Calculated properties

At the SCAN+rVV10 level, TiSnPtSe6 [P312] shows a volume of 24 Å³/atom.
At the r2SCAN meta-GGA level, TaMoCN [P3m1] (+1% biaxial strain in the (0001) plane) shows a density of states within about 0.4 eV of the Fermi level of 0.404 states/eV per atom, an energy relative to the unstrained cell of 4.768 meV/atom and a mean in-plane stress, positive in tension of 6.953 GPa.
At the HSE06 hybrid DFT level, CuTaVO6 [P-1] (P-1 order with 67% unlike pairs) (remark: not the ground state) shows a largest spin moment on one atom of 0.763 μB.
According to MACE-MPA-0 (machine-learned potential), MoW6 [C2/m] has a lowest optical phonon at the zone centre (negative if imaginary) of 97.05 cm⁻¹.
According to GGA-PBEsol, Rh4NiAgZn6 [I4/mmm] has a density of states within about 0.4 eV of the Fermi level of 0.456 states/eV per atom.
At the rVV10 level, Ti2MoTe6 [C2/m] shows a formation energy of -0.4 eV/atom.
At the SevenNet-l3i5 (machine-learned potential) level, Sc2In3YN6 [P3m1] shows a bulk modulus of 175 GPa.
According to vdW-DF-cx, K2AlH5 [P4/mmm] has an elastic constant C13 of 10.36 GPa, an elastic constant C33 of 68.19 GPa, an elastic constant C44 of 18.18 GPa, a Poisson's ratio (Hill average) of 0.200, a longitudinal speed of sound in a polycrystal of 5.387 km/s and a transverse speed of sound in a polycrystal of 3.298 km/s.
According to SevenNet-l3i5 (machine-learned potential), Mg8S3O2SeTe2 [Pmm2] (remark: doubtful: it relaxed to a cell whose proportions differ from the given one's by over 8%; without LO-TO splitting) has a highest zone-center phonon frequency of 462 cm-1.
At the HSE12 level, ZrTiFe2Ir2In2 [P-4m2] shows a theoretical band gap of 1.5 eV.
At the GW (G₀W₀@r2SCAN) level, Cd6SiO8 [Fm-3m] (at 2 GPa) shows a theoretical band gap of 1.1 eV.
At the r2SCAN meta-GGA level, Nb6Co7 [R-3m] (on the lattice of Nb6Pd7) shows a net magnetic moment of 1.0 μB/atom.